Calculated properties

A surface W atom (bonded to O and 10 W, and to C of the adsorbate; 1.1 Å below the adsorbate-free surface's top heavy atom) beside reacted HCOOH (split into CH2O (on W) and O (on W)) on W(110), with half a layer of O in threefold hollows (2×1) (coverage 0.88 per nm²) was studied in PBEsol ΔSCF on r²SCAN+rVV10 geometries (remark: its lab check passed, but had no case like this; other products may be lower), where its binding energy of the W 4f7/2 photoemission line (zero at the Fermi level, calibrated using one measured line) equals 31.30 eV and its W 4f7/2 chemical shift referenced to the substrate's own W 4f7/2 line equals -0.09 eV.